DFT results

| Crystal | Symmetry | System | Theory | Remark | Result | experiment |
|---|---|---|---|---|---|---|
| CoNi2B3 | C2/m, no. 12 | - | DFT (r2SCAN) | - | ΔEf -0.27 eV/atom | - |
| Zn3SeTe2 | P3m1, no. 156 | - | DFT-PBEsol | without LO-TO splitting | maximum zone-center phonon frequency (no LO-TO splitting) 228 1/cm | - |
| Cu5ClBr4 | I4/mmm, no. 139 | - | PBEsol+D3 | - | elastic constant C33 122.5 GPa; elastic constant C44 15.01 GPa; ν (Hill average) 0.372; speed of sound (longitudinal, polycrystalline) 4.040 km s⁻¹; shear sound speed (polycrystalline) 1.826 km s⁻¹; Debye temperature from elastic constants 235.3 K | - |
| ZrMoO5 | Pm | +1% biaxial strain in the (010) plane | MACE-MPA-0 (machine-learned potential) | - | volume per atom 14.9 Å3/atom | - |
| SnCdSSe | - | isolated sheet | DFT-PBE | - | theoretical minimum direct energy gap 1.217 eV | - |
| wurtzite AlP | P6_3mc, no. 186 | - | HSE03 | - | theoretical minimum direct energy gap 2.967 eV | AlP (phase not stated): smallest direct gap 3.62 eV (77 K) |
| MgIn3 | I4/mmm | - | DFT-PBE | - | ΔEf -0.04 eV/atom | - |
| B2NP | R3m | - | B3LYP | - | theoretical VBM–CBM gap 1.82 eV | - |